Computed values

With r²SCAN+rVV10, we obtain for R-3c RhF3(10-14) on P21/c Ba3As14(010) a work of separation of 2.44 J/m², a shortest distance across of 2.29 Å and an interface dipole of 2.53 eV.
Calculations on a vertical SnS2/HfNBr heterostructure of monolayers with r²SCAN+rVV10 with HSE06 band edges (remark: this method failed a lab check: barrier for holes) yield a hole barrier from the lower sheet into the upper of 0.394 eV.